Computed values

Q: What does r2SCAN+rVV10 give for C12H24N2O6S2V (P1)?
A: The nearest neighbours (H–O) is 0.99 Å, the nearest neighbours (N–H) is 1.02 Å, the nearest neighbours (H–C) is 1.09 Å, the nearest neighbours (C–O) is 1.24 Å, the nearest neighbours (V–O) is 1.60 Å and the nearest neighbours (C–S) is 1.80 Å.

Task: estimate the r2SCAN meta-GGA result for MgCuAg2 (Fm-3m).
Answer: volume 15.9 Å³/atom

Q: What does r2SCAN meta-GGA give for KMnCuAs2 (I-4m2)?
A: The nearest neighbours (Cu–As) is 2.44 Å, the nearest neighbours (Mn–As) is 2.44 Å and the nearest neighbours (K–As) is 3.49 Å.

Task: estimate the r2SCAN meta-GGA result for Pt2HfO6 (P-31m).
Answer: distance to the next valence band 0.00 eV